First-principles data

Calculations on InGa2AlSb4 (C2/m) with vdW-DF-C09 yield a density of electronic states g(E) within roughly 0.2 eV on either side of the Fermi level of 0.545 states/eV per atom.